Computed values

compound, symmetry, system, functional, remark, result
orthorhombic Cr₃C₂, -, 3 GPa, r2SCAN, -, density of states within about 0.4 eV of the Fermi level 0.646 states/eV per atom
Sc₂Ni₈ZnAu, "P-4m2, #115", -, r2SCAN, -, density of states within about 0.4 eV of the Fermi level 0.814 states/eV per atom
Au₇In₂Ga₂, "C2/m, #12", (001) in-plane biaxial strain of -1%, PBEsol, -, "density of states within about 0.4 eV of the Fermi level 0.295 states/eV per atom; energy relative to the unstrained cell 1.228 meV/atom; mean in-plane stress, positive in tension -0.932 GPa"
NbSn₂, "Fddd, #70", -, r2SCAN, -, density of states within about 0.4 eV of the Fermi level 0.494 states/eV per atom; shear modulus (Hill average) 50.44 GPa; Young's modulus (Hill average) 130.2 GPa; Poisson's ratio (Hill average) 0.291; longitudinal speed of sound in a polycrystal 4.593 km/s; transverse speed of sound in a polycrystal 2.493 km/s
NiIn5, Pmma, -, vdW-DF3-opt2, -, density of states within about 0.4 eV of the Fermi level 0.429 states/eV per atom
Sr₂PdLiAs₂, "Pmmn, #59", -, r2SCAN, -, density of states within about 0.4 eV of the Fermi level 0.290 states/eV per atom
Pt₂Al, "Pnma, #62", (010) in-plane biaxial strain of -2.4%, optPBE-vdW, -, density of states within about 0.4 eV of the Fermi level 0.367 states/eV per atom
Fe₁₀Ga₅Si, "Immm, #71", -, WC, -, density of states within about 0.4 eV of the Fermi level 0.958 states/eV per atom; spin polarisation near the Fermi level -43.34 %; largest spin moment on one atom 2.490 μB
Lu₃Fe₂Co₆Ni, "R-3m, #166", fixed Y₃Fe₂Co₆Ni cell, r2SCAN, -, density of states within about 0.4 eV of the Fermi level 0.812 states/eV per atom; spin polarisation near the Fermi level -54.77 %; largest spin moment on one atom 2.815 μB
Zr₅Al₃, "I4/mcm, #140", -, optB88-vdW, "doubtful: the average over energy may be far from the value at the Fermi level itself, and can even change the other way", density of states within about 0.4 eV of the Fermi level 1.128 states/eV per atom
CrPt5P, P4/mmm, spins up-up-down, LDA, -, density of states within about 0.4 eV of the Fermi level 0.788 states/eV per atom; spin polarisation near the Fermi level 21.16 %; largest spin moment on one atom 2.824 μB; energy relative to the parallel start 84.63 meV per Cr atom
InAu₂Bi, "Pmmn, #59", -, r2SCAN, -, density of states within about 0.4 eV of the Fermi level 0.368 states/eV per atom
V₅Ni, "P6₃/mmc, #194", -, AM05, -, density of states within about 0.4 eV of the Fermi level 1.196 states/eV per atom
spinel CuRh₂S₄, "Fd-3m, #227", -, SCAN, -, density of states within about 0.4 eV of the Fermi level 0.497 states/eV per atom
Ge₅Te₆, "R-3m, #166", -, optB88-vdW, -, density of states within about 0.4 eV of the Fermi level 0.502 states/eV per atom
CrAl, "Pm-3m, #221", -, LDA, -, density of states within about 0.4 eV of the Fermi level 1.285 states/eV per atom; largest spin moment on one atom 2.346 μB
La₄SiSbSe₂, "Imma, #74", fixed La₄SiSbTe₂ cell, r2SCAN, -, density of states within about 0.4 eV of the Fermi level 0.390 states/eV per atom
Ag₁₀Te₄SeS, "C2, #5", 4.5 GPa, SOGGA11, -, density of states within about 0.4 eV of the Fermi level 0.352 states/eV per atom
Sc₅NbRu₈In₂, "P2/m, #10", -, PBEsol, -, density of states within about 0.4 eV of the Fermi level 0.777 states/eV per atom; shear modulus (Hill average) 76.99 GPa; Young's modulus (Hill average) 201.6 GPa; Poisson's ratio (Hill average) 0.309; longitudinal speed of sound in a polycrystal 5.603 km/s; transverse speed of sound in a polycrystal 2.945 km/s
Mn3FeCo2Ni6, Pmm2, "+2% biaxial strain in the (001) plane, other dimensions held", PBEsol, -, "density of states within about 0.4 eV of the Fermi level 1.257 states/eV per atom; spin polarisation near the Fermi level 9.91 %; largest spin moment on one atom 2.893 μB; energy relative to the unstrained cell 12.52 meV/atom; mean in-plane stress, positive in tension 8.788 GPa"
RuIrNi₃Al₅, "P1, #1", -, BEEF-vdW, -, density of states within about 0.4 eV of the Fermi level 0.535 states/eV per atom
RuIr₂Co, "Pmmm, #47", parallel spin configuration, PBEsol+SOC, -, "density of states within about 0.4 eV of the Fermi level 1.136 states/eV per atom; largest spin moment on one atom 0.946 μB; largest orbital moment on one atom, in size 0.058 μB"
Cu₃AsTe₄, "Pmn2₁, #31", (001) in-plane biaxial strain of +0.75%, PBEsol+D3, -, density of states within about 0.4 eV of the Fermi level 0.497 states/eV per atom
Hf₂TiPd₂Ni₂Sb₄, "Pm, #6", 8 GPa, vdW-DF-C09, -, density of states within about 0.4 eV of the Fermi level 0.392 states/eV per atom